compound  symmetry  case  theory  remark  result
(111)-oriented tetragonal Ca$_{2}$B$_{6}$O$_{11}$ surface  #100  -  DFT-r2SCAN  -  surface energy 0.71 J m⁻²
trigonal Ti$_{2}$Sc$_{4}$CO$_{3}$N$_{2}$  #164  -  DFT-r2SCAN  -  K$_{0}$ 207 GPa
tetragonal Al$_{2}$GeSb$_{2}$  #111  -  r2SCAN+rVV10  -  magnetic moment per atom 0.00 μB per atom
tetragonal Cu$_{3}$Ru$_{3}$Ti$_{4}$  #123  spin polarisation off  DFT-r2SCAN  -  cell volume per atom 13.8 Å3/atom
monoclinic CoMg$_{2}$Se$_{3}$  #8  -  r2SCAN+rVV10  -  cell volume per atom 20.5 Å3/atom
Heusler SnMnRh$_{2}$  #225  -  DFT-r2SCAN  -  K$_{0}$ 187 GPa
triclinic InZn$_{2}$O$_{4}$  #2  -  DFT-r2SCAN  -  E$_{f}$ -1.54 eV atom⁻¹
trigonal TiNi$_{3}$O$_{5}$  #143  -  r2SCAN+U  the magnetic order is undecided  magnetic moment per atom 0.07 μB per atom
rhombohedral VMg$_{3}$CaO$_{5}$  #160  -  r2SCAN+U  -  theoretical band gap 2.06 eV
hexagonal GaMn$_{3}$Nb$_{3}$Ge$_{2}$  #189  -  DFT (LDA)  -  K$_{0}$ 206 GPa
cubic FeY$_{2}$S$_{4}$  #227  -  r2SCAN+rVV10  -  theoretical direct gap E$_{g}$^dir 0.50 eV
monoclinic Ga$_{5}$As$_{3}$P$_{2}$  #5  -  DFT-HSE06  -  cell volume per atom 21.9 Å3/atom
delafossite CuEuO$_{2}$  -  -  DFT-PBEsol  -  energy to promote an f electron to empty band states (Hubbard-I limit) 8.0 eV
monoclinic NbCuO$_{4}$  #12  -  DFT-r2SCAN  -  cell volume per atom 12.3 Å3/atom
rhombohedral BiB$_{4}$N$_{4}$  #166  -  r2SCAN+rVV10  -  theoretical density 4.08 g/cm3; E$_{compound}$ − E$_{competing}$ phases 63 meV atom⁻¹; cohesive energy of the solid 6.38 eV atom⁻¹; electronic density of states at the Fermi level N(E$_{F}$) 0.05 per eV per atom
orthorhombic NiTi$_{3}$N  #63  -  DFT-r2SCAN  -  magnetic moment per atom 0.00 μB per atom
BeAg2F6  P2/c  -  DFT-r2SCAN  -  E$_{f}$ -1.98 eV atom⁻¹
tetragonal IrOsTi$_{3}$  #123  spin polarisation off  DFT-r2SCAN  -  E$_{f}$ -0.76 eV atom⁻¹
GaHfN  P3m1  -  DFT-r2SCAN  -  cell volume per atom 14.2 Å3/atom
B4 MgS  -  -  r2SCAN+rVV10  -  magnetic moment per atom 0.00 μB per atom
Ba2CaRuSb3  Cmce  -  DFT-r2SCAN  -  cell volume per atom 35.5 Å3/atom
YZrO2N  P63cm  ion: O, by: vacancy, directions: 1  a learned potential (on structures that it relaxed and DFT didn't)  -  MLIP migration energy for vacancy-mediated O diffusion along the most favorable pathway 1.38 eV
cubic MoHf$_{3}$Mg  #221  -  DFT-r2SCAN  -  cell volume per atom 20.6 Å3/atom
trigonal Zr$_{4}$Sc$_{2}$O$_{8}$Se$_{2}$S  #156  -  r2SCAN+rVV10  -  cell volume per atom 14.2 Å3/atom